Within GGA-PBEsol, Co4LuNaO8 [F-43m] is found to have a conduction-band effective mass of 0.89 m0.
Within r²SCAN+rVV10, GaAlS2Te [Pmm2] (strained +1.5% in shear between [100] and [001]) (remark: doubtful) is found to have a conduction-band effective mass of 0.54 m0.
Within r²SCAN+rVV10, Ta2Lu3Y3O14 [C2] is found to have a conduction-band effective mass of 1.21 m0.
zircon-type VLuO4 (under biaxial strain of +3% in the (001) plane, other dimensions fixed) was studied in HSE, where its conduction-band effective mass equals 1.14 m0.
Within r²SCAN+rVV10, C7H8S [P2_1] is found to have a conduction-band effective mass of 1.35 m0.
C20H14N4 [P-1] (external pressure of 1.5 GPa) was studied in r²SCAN+D3(BJ) (remark: doubtful), where its conduction-band effective mass equals 1.83 m0.
Within GGA-PBEsol, CsK2AsO4 [I-42m] (+0.5% uniaxial strain along [110]) is found to have a conduction-band effective mass of 0.43 m0.
WSBr4 [P-1] (external pressure of 2 GPa) was studied in rev-vdW-DF2, where its conduction-band effective mass equals 1.94 m0.